At the ωB97M-V//r2SCAN+rVV10 level, the reaction O-[C4H12NSi]* + HfCp(NMe2)3 → O-Hf(C5H5)(NMe2)2* + [C4H12NSi]NMe2 (HfCp(NMe2)3 = (cyclopentadienyl)tris(dimethylamido)hafnium) at a full inhibitor layer of bis(dimethylamino)dimethylsilane (bound by SiMe2(NMe2)2 + H* → SiC4H12N* + C2H7N; 1.7 per nm²) on non-crystalline HfO₂ with 6.7 surface OH groups per square nanometer (1.19 nm² periodic slab model) (remark: not checked against measurements; a higher saddle may lie on the way; an unconfirmed saddle; one patch of a glass that a learned potential made; other bonds change too) shows a transition-state energy relative to the separated reactants of 0.97 eV and an activation energy from the adsorbed state of 1.90 eV.